Computed values

## tetragonal VTlCs2Se4 (I-42m), (1 0 0) surface, 12.7 Å thick film
HISS results
E_vac − E_CBM: 3.4 eV

## orthorhombic TaGe2 (Fmmm)
HSE06 hybrid DFT results
computed energy gap: 0.0 eV
experiment: TaGe2 (C40, P6222): band gap = 0 eV (a metal, no gap)

## monoclinic CaPS3 (P21/c), C_P center, on 1 of 8 sublattice sites
HSE06 hybrid DFT results
a: 6.588 Å
cell length b: 7.275 Å
c lattice constant: 11.23 Å
⟨d⟩ from the doped site to its 4 NNs: 1.815 Å
relative change in mean atomic volume: -1.032 %

## trigonal Al2Ga4AsSb5 (P3m1), Bi_Sb center (site 3 of 5), on 1 of 20 sublattice sites
PET-OMat-S+D3(BJ) (machine-learned potential) results
ΔE_sub: 0.5 eV

## chalcopyrite CdGeP2, Cu_Ge center, on 1 of 10 sublattice sites
PET-MAD-S 1.6+D3(BJ) (machine-learned potential) results
ΔE_sub: 1.6 eV

## hexagonal TiO2 (P63/mmc)
BEEF-vdW results
CBM effective mass: 1.04 m0
experiment: TiO2 (anatase, I41/amd): electron mass = 1 m_e (smallest effective mass, slightly oxygen-deficient)

## LaPd3Ge (Imma)
HSE06 hybrid DFT results
formation energy: -0.9 eV/atom

## monoclinic AlGa2Sb3 (Cm)
r2SCAN meta-GGA results
a: 7.500 Å
cell length b: 13.00 Å
c lattice constant: 7.146 Å